Crystal & Space group & Functional & Remark & Formation energy referenced to the Pm phases of KTl3F4 and KIn3F4 [meV atom⁻¹] \\
\hline
KTl2InF4 & Pm & HSE06 & doubtful: it includes the strain energy of another functional's geometry & -9.258 \\
KTlIn2F4 & #6 & HSE06 & doubtful: it includes the strain energy of another functional's geometry & -9.793 \\